Calculated properties

[r2SCAN+rVV10] unsupported (011) nanosheet comprising 8 cationic layers of m-HfO2 (P21/c), O → 2 F substitution, 3 per 37 Å² on each side (remark: not checked against measurements): mean bond length of F bound to 2 cations (inside the film) = 2.18 Å, mean Bader charge of F bound to 2 cations (inside the film) = -0.80 e
[r2SCAN+rVV10] a free-standing (001) film of 6 cation layers cut from polar orthorhombic (Pca21) ZrO2, polar axis c, 1×2 cell, with 3 × (F⁻ added on the positive face and O replaced by F on the negative face) per 53 Å² cell (remark: not checked against measurements): avg. F bond length (F CN = 2, positive polar face) = 2.18 Å, average Bader charge of F_2c on the P+ surface = -0.77 e, avg. O bond length (O CN = 2, positive polar face) = 1.98 Å, average Bader charge of O_2c on the P+ surface = -1.25 e, avg. O bond length (O CN = 3, positive polar face) = 2.08 Å, average Bader charge of O_3c on the P+ surface = -1.30 e